Sn2 Y1 Zn2 (001) surface (Cmcm), 6.5 Å film by optPBE-vdW (remark: doubtful: it includes the strain energy of another functional's geometry) -> E_surf 0.9 J m⁻²
Hf2 N1 Ni1 Zn1 (100) surface (P4/nmm), 10.2 Å film by r²SCAN -> average distance from each atom to its closest neighbor 2.315 angstrom, geometric slab thickness excluding atomic radii 9.357 angstrom, shortest nearest-neighbor distance 2.051 angstrom
Ba1 Br6 Ca2 (P-31m) by r2SCAN+D3(BJ)+SOC (remark: doubtful) -> conduction-band effective mass 0.36 m₀
Al1 H1 P1 Rb1 (P6₃mc), tin on the phosphorus site, 1 in 18 by BEEF-vdW -> computed energy of the lowest unoccupied state relative to the highest occupied state 0.556 eV
BaMgAsH (P3m1), (11-20) surface, 9.0 Å film by r²SCAN -> E_surf 0.8 J m⁻²
TiTaO4 (P2/c), (001) surface, 5.0 Å film by r2SCAN+rVV10 -> maximum local spin moment 0.412 μB
Ge6 Mo2 W1 (010) surface (Immm), 4.1 Å film by optB88-vdW -> computed band gap 0.0 eV
Ba2 In4 Sn1 Zn3 (P-4m2), neutral antisite zinc on the indium sublattice (site 2 of 3), 30-atom cell by optB88-vdW -> average DOS within approximately ±0.4 eV of the Fermi level 0.392 states/eV per atom
Ga1 Mo1 Ta2 (P4/mmm), tin on the gallium site, 1 in 8 by HSE06 -> average DOS within approximately ±0.4 eV of the Fermi level 0.408 states/eV per atom
Ag1 O6 V2 (100) surface (P-1), 10.4 Å film by PBEsol -> E_surf 0.4 J m⁻²
As1 Ga4 In1 P4 (R3m), neutral antisite phosphorus on the gallium sublattice (site 4 of 4), 30-atom cell by HSE06 -> mean outward relaxation of the nearest neighbours around the defect 0.044 angstrom, maximum host-atom displacement 0.085 angstrom
Ir8 Pt1 (101) surface (I4/mmm), 6.9 Å film by PBEsol -> E_surf 3.2 J m⁻²
BaAuGa2, (001) film, about 14 Å thick (on the ordered crystal's own axes) by HSE06 -> average DOS within approximately ±0.2 eV of the Fermi level 0.447 states/eV per atom
Bi1 Ce1 O1 S2 (100) surface (P4/nmm), 6.0 Å film by PBEsol -> spin polarisation in the vicinity of the Fermi level 77.37 %, maximum local spin moment 0.487 μB
Cr2 Ni1 O6 Ti1 (R3), bismuth on the titanium site, 1 in 4 by GW (G0W0@HSE06) (remark: doubtful) -> computed largest eigenvalue gap in the neighborhood of the Fermi level 2.293 eV
Ga3 Pt3 Sc1 (10-11) surface (R-3), 11.0 Å film by LDA (remark: doubtful: it includes the strain energy of another functional's geometry) -> E_surf 1.7 J m⁻²
NiAs-type MgTe (P63/mmc), Ta substituting for Mg, 1 in 36 by N12 (remark: doubtful: it includes the strain energy of another functional's geometry) -> energy of substitution 3.1 eV
Y4Ir4Ga (C2/m), neutral Ga-on-Ir antisite (9-fold site), 27-atom cell by r²SCAN -> mean outward relaxation of the nearest neighbours around the defect 0.035 angstrom, maximum host-atom displacement 0.095 angstrom
H2 Li1 N1, sheet by LDA -> electron affinity (EA) 1.7 eV
InSn3 (I4/mmm), Ge substituting for In, 1 in 8 by PBEsol (remark: doubtful) -> average DOS within approximately ±0.4 eV of the Fermi level 0.477 states/eV per atom
Al4 In1 P5 (I-4) by r²SCAN -> computed band gap 2.0 eV
Ag8 Al1 (I4/mmm) by optB88-vdW (remark: doubtful: it includes the strain energy of another functional's geometry) -> enthalpy of formation 0.0 eV per atom
Sr2Pt4Ga3Bi (C222), Sn substituting for Ga (4-fold site), 1 in 9 by PBEsol -> length of lattice vector a 6.400 angstrom, b-axis length 6.353 angstrom, c lattice constant 10.34 angstrom, ⟨d_NN⟩ (dopant site, 4-fold coordination) 2.794 angstrom, ΔV/V (per-atom volumes) 1.261 %
Nb2 Se4 V1 (010) surface (C2/m), 8.6 Å film by BEEF-vdW (remark: not the ground state) -> net spin moment 0.4 Bohr magnetons per atom